{"formula": "GaP5", "sg": "Cc", "case": "at 6 GPa", "xc": "rev-vdW-DF2", "reflectance (589 nm) [%]": 55.07, "real part of the complex refractive index at 589 nm": 4.779, "imaginary refractive index (589 nm)": 3.024, "real part of the complex refractive index at 193 nm": 1.198, "imaginary refractive index (193 nm)": 2.837}
{"formula": "Cr2TiVN4", "sg": "Cm, #8", "xc": "r2SCAN meta-GGA", "remark": "doubtful", "E_f [eV atom⁻¹]": -1.22}
{"formula": "FePtPd3Ir3", "sg": "Pmm2, #25", "case": "with the lattice vectors of FePtPd3Ni3", "xc": "PBEsol+DMFT", "maximum long-time d-shell magnetic moment in the paramagnetic phase [μ_B]": 2.155, "largest equal-time local magnetic moment of any d shell [μ_B]": 2.551}
{"formula": "Bi2OS2", "sg": "P4/nmm, #129", "xc": "r2SCAN+D3(BJ)", "atomic volume [Å³/atom]": 21.7}
{"formula": "Pb2HgSnS4", "sg": "R-3m, #166", "xc": "SCAN", "remark": "doubtful: it includes the strain energy of another functional's geometry", "E_f [eV atom⁻¹]": -0.40}
{"formula": "HfSc2PdCu2Zn3", "sg": "Amm2, #38", "case": "biaxially strained by +1.5% in the (001) plane", "xc": "TM", "computed Eg [eV]": 0.00}
{"formula": "CaAs", "sg": "P-62m, #189", "case": "uniaxially strained by +1% along [0001], zero transverse strain", "xc": "DFT (PBEsol)", "density of states within about 0.4 eV of the Fermi energy [states/eV per atom]": 0.154, "strain energy per atom [meV per atom]": 0.775, "uniaxial normal stress (compression negative) [GPa]": 0.963}
{"formula": "ScBr2I", "sg": "P6_3/mmc, #194", "xc": "r2SCAN meta-GGA", "volumetric mass density [g/cm³]": 4.192, "mean nearest-neighbour (NN) spacing [Å]": 2.955, "lattice constant a [Å]": 3.708, "length of lattice vector c [Å]": 22.07, "avg. NN distance at the Sc site (6 neighbors) [Å]": 2.704}
{"formula": "ZrSnTe10", "sg": "Amm2", "case": "at 8 GPa", "xc": "rev-vdW-DF2", "remark": "doubtful: it relaxed to a cell whose proportions differ from the given one's by over 8%", "density of states within about 0.4 eV of the Fermi energy [states/eV per atom]": 0.525}
{"formula": "Ti3Co5Al2", "sg": "P4/mmm, #123", "case": "biaxially strained by -1.2% in the (001) plane", "xc": "WC", "density of states within about 0.2 eV of the Fermi energy [states/eV per atom]": 0.791, "spin polarization around the Fermi energy [%]": -0.53, "largest local spin magnetic moment μ_spin [μ_B]": 0.807}
{"formula": "Cr2Ru3Rh3Zn4", "sg": "Pmmm, #47", "xc": "DFT (PBEsol)", "atomic volume [Å³/atom]": 13.0}
{"formula": "IrSeSO8", "sg": "Cm, #8", "xc": "r2SCAN0", "net spin moment [Bohr magnetons per atom]": 0.09}